DFT results

Task: estimate the MACE-MPA-0 (machine-learned potential) result for ordered Na0.75Li0.25O [Amm2, orthorhombic].
Answer: energy of mixing from LiO and NaO in the P42/mnm structure 23.82 meV/atom